Formula & System & Method & Remark & Shortest O(adsorbate)-Zr(surface) bond length [Å] & Shortest C(adsorbate)-O(surface) bond length [Å] & Largest change in C-O bond length on adsorption [Å] & Largest change in C-H bond length on adsorption [Å] \\
\hline
HCHO adsorbed on hydroxylated monoclinic ZrO2(-111), with 4.5 bridging OH per nm² & coverage 0.75 per nm², intact & r²SCAN+rVV10 & a bond of the surface opens & 2.08 & 1.48 & 0.154 & -0.015 \\